## K(110)/baddeleyite-structured HfO$_2$(111) interface
r2SCAN+rVV10 results
interlayer distance at the interface: 2.07 angstrom